Computed values

Crystal & Symmetry & Method & Formation energy [eV/atom] \\
\hline
monoclinic Cs₂Cd₂O₃ & P2₁/c & SCAN & -1.2 \\
orthorhombic Cs(H₂S)₂(SeH) & Pmc2₁ & hybrid DFT (HSE06) & -0.4 \\